Calculated properties

the reaction CH3OH* → CH3* + OH* on Ir(111) precovered with 9.7 O per nm², 1.03 nm² cell
functional: optB88-vdW//rev-vdW-DF2
remark: the same calculation in rev-vdW-DF2 missed its lab check on clean surfaces' barriers; the barrier may be too high, as the path starts above the reactants' lowest state; the layer rearranges into a higher form than its reference, and a lower one may exist; the search may have missed a lower arrangement of the layer
transition-state energy relative to the gas-phase reactant: 1.64 eV
TS energy shift, covered minus clean surface, gas-referenced: 0.23 eV

Al(acac)(CH3)2* = Al(CH3)2* + acac* over Ni(111), acac: acetylacetonate
functional: RPBE//rev-vdW-DF2
remark: DFT didn't follow the whole path
transition-state energy relative to the gas-phase reactant: 1.99 eV

splitting of SiH3N(CH3)2* into N(CH3)2* and SiH3* on the silicon-terminated (110) face of Mo3Si already carrying 8.9 adsorbed chlorine atoms per square nanometer, 1.35 nm² cell
functional: RPBE//rev-vdW-DF2
remark: the surface itself rearranges; the layer rearranges into a higher form than its reference, and a lower one may exist
transition-state energy relative to the gas-phase reactant: 4.53 eV

the reaction HCOOH* → HCOO* + H* on Mo(110) precovered with 2.7 CH2CHCH2 per nm², 1.12 nm² cell
functional: optB88-vdW//rev-vdW-DF2
remark: the same calculation in rev-vdW-DF2 missed its lab check on clean surfaces' barriers; any barrier to entering the layer is left out; further bonds break past the saddle
transition-state energy relative to the gas-phase reactant: -1.13 eV

surface reaction RuCl2(CO)3_ads → RuCl(CO)3_ads + Cl_ads on Ru(0001) with 7.9 × 10¹⁴ cm⁻² of preadsorbed NH, 1.02 nm² cell
functional: r2SCAN+rVV10//rev-vdW-DF2
remark: the same calculation in rev-vdW-DF2 missed its lab check on clean surfaces' barriers; the barrier may be too high, as the path starts above the reactants' lowest state; the layer rearranges into a higher form than its reference, and a lower one may exist
transition-state energy relative to the gas-phase reactant: -3.29 eV
TS energy shift, covered minus clean surface, gas-referenced: 2.06 eV

splitting of Al(CH3)2Cl* into Al(CH3)Cl* and CH3* on the aluminum-terminated (110) face of Al3Ti already carrying 8.6 adsorbed bromine atoms per square nanometer, 1.4 nm² cell
functional: r2SCAN+rVV10//rev-vdW-DF2
remark: the same calculation in rev-vdW-DF2 missed its lab check on clean surfaces' barriers; the layer has a lower arrangement that the search missed; counts from the reactant's rearranged layer; the top may be too high, as its layer is in a higher form than the reactant's; may include a further rebuilding of the surface; a lower path, on which other bonds change too, may exist; only an estimate, as no saddle converged
transition-state energy relative to the gas-phase reactant: 3.91 eV

the reaction HI* → H* + I* on Si-terminated NbSi2(10-12) precovered with 7.8 F per nm², 1.53 nm² cell
functional: r2SCAN+rVV10//rev-vdW-DF2
remark: the same calculation in rev-vdW-DF2 missed its lab check on clean surfaces' barriers; the layer has a lower arrangement that the search missed; the barrier may be too high, as the path starts above the reactants' lowest state; the surface itself rearranges; counts from the reactant's rearranged layer; the top may be too high, as its layer is in a higher form than the reactant's; any barrier to entering the layer is left out
transition-state energy relative to the gas-phase reactant: 0.32 eV

the reaction Rh(EtCp)(cod)* → Rh(cyclo[CH2CH2CHCHCH2CHCHCH])(EtCp)* + H* on Rh(211) precovered with 7.9 O per nm², 1.78 nm² cell, cod: 1,5-cyclooctadiene
functional: RPBE//rev-vdW-DF2
remark: the layer rearranges into a higher form than its reference, and a lower one may exist
transition-state energy relative to the gas-phase reactant: 2.83 eV